{"compound": "4H-CSi", "system": "N_C-O_i pair, 4H polytype, charge 0, spin 1/2, on the quasi-cubic site of C, about Cs symmetry, nucleus: C with 4 Si at 1.85 to 1.88 Å, 1.85 Å from the atom with the most spin, mean of 2 alike", "method": "HSE06", "remark": "this charge is never the stable one", "¹³C hyperfine tensor eigenvalue with the smallest absolute value [MHz]": 27.2, "¹³C hyperfine tensor eigenvalue with the second-largest absolute value [MHz]": 27.6, "A(¹³C) principal value (largest in magnitude) [MHz]": 35.2, "core-polarization correction to the ¹³C Fermi-contact hyperfine coupling [MHz]": -1.14}